DFT results

ordered ZrPtSi0.5Ge1.5 in Pmm2, no. 25 by DFT (LDA) -> mean separation ⟨d⟩ between germanium and its 8 closest neighbors 2.711 Å